Computed values

DFT (r2SCAN) predicts that tetragonal Ru4CaB4 [P42/n] has a states at the Fermi level of 0.81 per eV per atom.
DFT (r2SCAN) predicts that monoclinic PdSiSb [P21/c] has a states at the Fermi level of 0.070 per eV per atom.
r2SCAN+rVV10 gives cubic NpKS3 [Pm-3m] a states at the Fermi level of 0.42 per eV per atom.
DFT (r2SCAN) gives tetragonal PtVNb2 [P42/mmc] a states at the Fermi level of 0.92 per eV per atom.